## AlBiSe2F4 (P1)
r2SCAN+rVV10 results
formation enthalpy: -2.4 eV/atom

## La2ZrTi4N8 (I4/mmm)
r2SCAN meta-GGA results
formation enthalpy: -1.7 eV/atom